Simulation summary

Formula	Symmetry	System	Method	Remark	Result
Heusler TiCo2Al	Fm-3m, no. 225	ruthenium incorporated on the titanium sublattice, 1 in 8	r2SCAN meta-GGA	-	cell parameter a 5.805 angstrom; average bond length at the dopant site (8 nearest neighbors) 2.505 angstrom; volumetric strain based on volume per atom 0.354 %
In3GaAs2Sb2	Fmm2, no. 42	-	PET-MAD-S 1.6 (machine-learned potential)	-	G_Hill 24.91 GPa; VRH-averaged elastic modulus E 64.09 GPa; max. Γ phonon freq. (computed cell) 219.6 cm⁻¹; Ga2AsSb–In2AsSb mixing energy (P-4m2 endmembers as reference) 7.754 meV atom⁻¹; polycrystalline Poisson's ratio ν (Hill average) 0.287; hardness (Vickers, empirical estimate) 3.761 GPa
Ba6Mg2In(100) surface	Fmmm, no. 69	12.1 Å film	HSE06 hybrid DFT	-	E_vac − EF 2.5 eV
VRh5	Cmmm	(010) surface, 22.5 Å film	SevenNet-l3i5 (machine-learned potential)	-	surface energy σ 1.8 J m⁻²
NiIn2Te4	I-4, no. 82	neutral nickel-on-indium antisite (site 1 of 2), 35-atom cell	DFT (PBEsol)	-	density of electronic states g(E) within roughly 0.4 eV on either side of the Fermi level 0.697 states/eV per atom
Zr2Ge	P-62m	(10-10) surface, 6.4 Å film	DFT-LDA	-	density of electronic states g(E) within roughly 0.2 eV on either side of the Fermi level 1.602 states/eV per atom
TaW4Mo5(101) surface	P4/mmm, no. 123	9.3 Å film	PET-MAD-S 1.6 (machine-learned potential)	-	surface energy σ 3.6 J m⁻²
Ca3IrIn3Ge2	P31m, no. 157	arsenic incorporated on the germanium sublattice, 1 in 6	HSE06 hybrid DFT	-	ΔE_sub -1.3 eV
V8Ir(100) surface	I4/mmm, no. 139	17.8 Å film	HSEsol	-	E_vac − EF 3.9 eV
Zr4GaSi(101) surface	P4/mcc, no. 124	4.1 Å film	HSE06 hybrid DFT	doubtful: it includes the strain energy of another functional's geometry	surface energy σ 2.0 J m⁻²
Ca4Zn3In	I4/mmm	(100) surface, 13.0 Å film	DFT-LDA	-	E_vac − EF 2.5 eV
ScPt2In(110) surface	P4/mmm, no. 123	21.9 Å film	SCAN+rVV10	-	density of electronic states g(E) within roughly 0.2 eV on either side of the Fermi level 0.368 states/eV per atom
In8GaBi2	Immm, no. 71	-	r2SCAN meta-GGA	-	cell parameter a 4.532 angstrom; lattice constant b 8.137 angstrom; c lattice constant 16.50 angstrom; volumetric mass density 7.676 g/cm3; mean distance to the closest neighbouring atom 3.107 angstrom; smallest interatomic separation 3.013 angstrom
Sc2HfInC	P4/mmm	neutral In-on-Sc antisite, 30-atom cell	OFR2	-	density of electronic states g(E) within roughly 0.4 eV on either side of the Fermi level 0.413 states/eV per atom
HoAu2Si2(100) surface	I4/mmm, no. 139	4.2 Å film	DFT (PBEsol)	-	surface energy σ 1.2 J m⁻²
RbCl	R3m, no. 160	sulfur incorporated on the chlorine sublattice (site 2 of 2), 12.5% S	rMGGAC	doubtful: differences from other cells or methods may come from unequal k-meshes, smearings or other settings	maximum local spin moment 0.526 Bohr magnetons